| Formula | Case | Method | Remark | Fermi-referenced Hf 4f binding energy of the solid minus the vacuum-referenced value for HfF4 gas [eV] |
|---|---|---|---|---|
| amorphous HfO2 sandwiched between TiN(001) electrodes with 5.2 additional O atoms/nm² | Hf atom (bonded to 5 O at 2.00 to 2.14 Å and 1 F at 2.06 Å; bonded to the added F; 3.1 Å into the amorphous HfO2 from the electrode's outer plane) at interstitial F (2.5 Å into the amorphous HfO2 from the electrode's outer plane) in a stack | PBEsol ΔSCF on r2SCAN geometries | atoms' shifts narrowly missed their lab check; one small model of the interface; the stack has a lower, rebuilt form; includes a wider rearrangement of the stack; atoms move off their sites; the oxide's binding energies are probably too high | -8.92 |